At the DFT (r2SCAN) level, LaO6RhSr3 in R-3c (at T = 600 K) shows a phonon frequency at 50% of cumulative κ_lat (grain size 100 nm) of 70 cm⁻¹ and a phonon frequency at 90% of cumulative κ_lat (grain size 100 nm) of 228 cm⁻¹.

According to DFT (r2SCAN), TbBi2O4I in P4/mmm (at 600 K) has a κL of 2.7 W/(m K), a κ_lat without phonon-isotope scattering of 2.7 W/(m K), a lattice thermal conductivity at a grain size of 100 nm of 2.3 W/(m K), a thermal diffusivity α (lattice only) of 1.3 mm²/s, an isochoric heat capacity Cv of 2.14 MJ/(m³ K) and a mode-heat-capacity-weighted average anharmonic linewidth as a percentage of frequency of 6.7.

At the DFT (r2SCAN) level, cubic yttrium oxyfluoride in F-43m shows a powder SHG coefficient of 4.89 pm/V, a max. d_SHG (all polarizations parallel) of 6.69 pm/V, a RI of 1.826 and a Miller coefficient of 0.385 pm/V. As measured, YOF (orthorhombic) has a refractive index of 1.76 (at 589 nm).

At the r²SCAN+U level, Ca3MnO8Sr4 in R-3m shows a strontium phonon band centre of 155 cm⁻¹, a calcium phonon band centre of 228 cm⁻¹, a manganese phonon band centre of 113 cm⁻¹ and an oxygen phonon band centre of 320 cm⁻¹.